HSE06 gives Sr$_{12}$Ga$_{8}$Al$_{6}$O$_{32}$Te (No. 82) a computed band gap E$_{g}$ of 2.35 eV.
HSE06 gives iron aluminum oxide (FeAl$_{31}$O$_{48}$) (No. 1) a computed band gap E$_{g}$ of 3.96 eV.
HSE06 gives lithium praseodymium oxide (LiPrO$_{2}$) (No. 14) (remark: 4f levels left out) a computed band gap E$_{g}$ of 4.96 eV.
HSE06 gives C$_{4}$H (No. 164) a computed band gap E$_{g}$ of 4.88 eV.
r2SCANh gives Ag$_{23}$InBAs$_{7}$S$_{32}$ (No. 8) a computed band gap E$_{g}$ of 1.25 eV.
evGW0 gives yttrium silver oxide (YAgO$_{2}$) (No. 166) a computed band gap E$_{g}$ of 4.56 eV.
r2SCAN gives sodium zinc tin oxide (Na$_{2}$ZnSnO$_{4}$) (No. 7) a computed band gap E$_{g}$ of 2.33 eV.
DD-r2SCANH with spin-orbit coupling predicts that Ac$_{2}$O$_{2}$Te (No. 164) has a computed band gap E$_{g}$ of 2.16 eV.
HSEsol gives magnesium aluminum oxide (Mg$_{25}$Al$_{2}$O$_{28}$) (No. 12) a computed band gap E$_{g}$ of 6.00 eV.
HSEsol predicts that Ca2ZnH6 (P42/mnm) has a computed band gap E$_{g}$ of 3.18 eV.
r2SCAN predicts that Al$_{4}$As$_{3}$P (No. 121) has a computed band gap E$_{g}$ of 1.71 eV.
HSE06 predicts that Li$_{4}$Ca$_{3}$Si$_{2}$N$_{6}$ (No. 2) has a computed band gap E$_{g}$ of 4.00 eV.